Calculated properties

HSE predicts that the V₄N₃(100) surface [I4/mmm, No. 139] (8.1 Å film) (remark: doubtful: it includes the strain energy of another functional's geometry) has a surface energy per unit area of 1.38 J m-2.
r²SCAN+SOC predicts that the Sc₃Te₂Se₂(110) surface [C2/m, No. 12] (11.1 Å film) (remark: doubtful: it includes the strain energy of another functional's geometry) has a surface energy per unit area of 0.64 J m-2.
PET-OMat-S (machine-learned potential) predicts that the NbFeGe(010) surface [Pnma, No. 62] (9.5 Å film) has a surface energy per unit area of 2.14 J m-2.
EAM (force field) predicts that the Ti₄Mo₃(010) surface [Cm, No. 8] (4.7 Å film) has a surface energy per unit area of 1.92 J m-2.